{"formula": "Ge2MgO6Zn", "sg": "Cm, #8", "xc": "SevenNet-0 (machine-learned potential)", "remark": "doubtful: the cell and its end members may not have kept one structure", "formation energy referenced to the Cm phases of MgGeO3 and ZnGeO3 [meV/atom]": 13.14}
{"formula": "GeSiTi2(110) surface", "sg": "P2/m, #10", "case": "t_film = 6.8 Å", "xc": "r²SCAN", "remark": "doubtful: it includes the strain energy of another functional's geometry", "surface energy per unit area [J/m2]": 1.3}
{"formula": "Au8KNa3", "sg": "P3m1, #156", "xc": "GGA-PBE", "ΔE_f [eV per atom]": -0.3}
{"formula": "Al2GaNP2(100) surface", "sg": "Imm2, #44", "case": "t_film = 7.2 Å", "xc": "PBE0@PBE", "conduction band minimum below the vacuum level [eV]": 3.9}
{"formula": "InSb", "case": "(110) film, about 9 Å thick", "xc": "GGA-PBE", "cell length a [Å]": 4.692, "b-axis lattice constant [Å]": 6.636, "mean NN distance [Å]": 2.858, "distance between the outermost atomic planes [Å]": 7.659}
{"formula": "SiO2", "sg": "C2", "case": "N substituting for O (site 5 of 5), 12.5% N", "xc": "r²SCAN", "cell length a [Å]": 6.877, "b-axis lattice constant [Å]": 7.594, "length of lattice vector c [Å]": 6.922, "average distance from the impurity site to the 2 nearest atoms [Å]": 1.682, "volumetric strain based on volume per atom [%]": 3.218}
{"formula": "Ag2BrCl", "sg": "P4/mmm", "xc": "SevenNet-0 (machine-learned potential)", "formation energy referenced to the Fm-3m phases of AgBr and AgCl [meV/atom]": 0.754}
{"formula": "Al2NiPt(100) surface", "sg": "Pmn21, #31", "case": "t_film = 4.1 Å", "xc": "PBE+rVV10L", "WF [eV]": 4.8}
{"formula": "A15 Ti3Hg", "sg": "Pm-3n", "case": "neutral Ti vacancy, 32-atom cell", "xc": "GGA-PBE", "average DOS within approximately ±0.4 eV of the Fermi level [states/eV per atom]": 1.257}
{"formula": "MoSeTe", "sg": "R3m", "xc": "PBE+D3(BJ)", "atomic volume [A^3/atom]": 22}
{"formula": "CrSiTe3", "case": "atomically thin sheet", "xc": "rSCAN", "remark": "doubtful: the k-points may have missed a band edge, or a crossing of bands", "theoretical bandgap energy [eV]": 0.8}
{"formula": "InN4Sc2Y", "sg": "R3m, #160", "case": "neutral V_Y, supercell size: 32 atoms, reference: pure elements", "xc": "GGA-PBE", "formation energy E_f [eV]": 7.9}
{"formula": "Al2As6B3Ga", "sg": "Cm, #8", "xc": "GGA-PBE", "ρ [g/cm3]": 4.547, "mean NN distance [Å]": 2.197, "cell length a [Å]": 14.11, "b-axis lattice constant [Å]": 3.679, "length of lattice vector c [Å]": 8.839, "lattice parameter β (conventional cell) [°]": 105.4}
{"formula": "CdSnPBi", "sg": "R3m", "case": "(11-20) surface, 8.9 Å film", "xc": "GGA-PBE", "mean NN distance [Å]": 2.621, "film thickness t from the outermost nuclear positions [Å]": 7.463, "min. internuclear distance [Å]": 2.446}
{"formula": "NiPtSi2(100) surface", "sg": "Pmn21, #31", "case": "t_film = 7.0 Å", "xc": "GGA-PBEsol", "remark": "doubtful: it includes the strain energy of another functional's geometry", "surface energy per unit area [J/m2]": 1.9}
{"formula": "N2TiZr(110) surface", "sg": "P4/mmm, #123", "case": "t_film = 4.5 Å", "xc": "GGA-PBE", "surface energy per unit area [J/m2]": 1.3}
{"formula": "GaO3Sc", "sg": "C2/m, #12", "xc": "GGA-PBE", "average distance between Sc and its 6 nearest neighbours [Å]": 2.138}
{"formula": "Al6In(100) surface", "sg": "C2/m, #12", "case": "t_film = 9.4 Å", "xc": "GGA-PBEsol", "surface energy per unit area [J/m2]": 0.9}
{"formula": "NbSe2", "sg": "P63/mmc, #194", "case": "atomically thin sheet, number of layers: 4", "xc": "PBE+D3(BJ)", "remark": "doubtful", "WF [eV]": 5.6}
{"formula": "LiNaNb2O6", "sg": "R3, #146", "case": "neutral V_Na, 40-atom host supercell", "xc": "GGA-PBE", "remark": "doubtful: the moment doesn't fit the electron count, so bands are partly filled on this k-mesh", "total magnetization of the cell [μ_B]": 0.867, "maximum site-projected spin moment [μ_B]": 0.053}
{"formula": "O4TiV", "sg": "Pc, #7", "xc": "r2SCAN+D3(BJ)-ATM", "remark": "doubtful: it includes the strain energy of another functional's geometry", "ΔE_f [eV per atom]": -3.0}
{"formula": "AlBN2(11-20) surface", "sg": "P3m1, #156", "case": "t_film = 7.2 Å", "xc": "HSE06@PBE", "conduction band minimum below the vacuum level [eV]": 2.2}
{"formula": "BaMoO3", "sg": "Cmmm, #65", "case": "Sc_Mo, with 16.7% scandium and +2% equibiaxial strain parallel to (110) in the ordered crystal's frame", "xc": "GGA-PBEsol", "cell length a [Å]": 5.625, "b-axis lattice constant [Å]": 5.786, "length of lattice vector c [Å]": 4.091, "average distance from the impurity site to the 6 nearest atoms [Å]": 2.097, "volumetric strain based on volume per atom [%]": 0.908}
{"formula": "CdSeTeZn", "sg": "R3m, #160", "xc": "GGA-PBEsol", "cell length a [Å]": 4.290, "length of lattice vector c [Å]": 20.98}